CaAg2Ga [R-3m]; vdW-DF-cx (remark: doubtful: it relaxed to a cell whose proportions differ from the given one's by over 8%); bulk modulus 31 GPa
TaWGeSi3 [P4mm]; PET-OMAD-S (machine-learned potential); bulk modulus 188 GPa
SrIrAl4Si2 [P4/mmm]; PET-OMAD-S (machine-learned potential); bulk modulus 88 GPa
ScAg2Zn [Fm-3m]; HSE06; bulk modulus 89 GPa
Ba3Sr3Te2Se4 [C2]; MACE-MPA-0+D3(BJ) (machine-learned potential); bulk modulus 39 GPa
CuAsO4 [I-4]; PET-MAD-S 1.6 (machine-learned potential); bulk modulus 44 GPa
ScHfMo4 [F-43m]; HISS; bulk modulus 200 GPa
Na2RuI6 [R-3]; rVV10; bulk modulus 19 GPa